Simulation summary

Formula; Space group; Theory; Formation energy [eV/atom]
MgAu5Ga; P4/mmm; r2SCAN; -0.24
Sr5Au4Sn; P4/mmm; r2SCAN; -0.75